β-TaNO [P21/c, no. 14], (001) face, 5.1 Å film | GGA-PBEsol | electron affinity 5.01 eV